With DFT-r2SCAN, we obtain for an O atom (bonded to 2 In, 1 Ga and 1 Zn; 3.72 Å from the defect) at interstitial H (charge -1; as a hydroxyl; nearest metals In at 2.5 Å, In at 2.5 Å, Zn at 2.9 Å, In at 2.9 Å and Zn at 3.0 Å) in amorphous In-Ga-Zn oxide (In:Ga:Zn = 2:1:3) (remark: such values missed their lab check; a learned potential made the glass; metals trap two of the electrons, and in HSE06 such forms are almost never as stable as charge +1; includes a lasting rearrangement of the glass) a nuclear quadrupole coupling constant C_Q of ¹⁷O of -2.29 MHz and an asymmetry parameter η of the electric field gradient tensor of 0.34.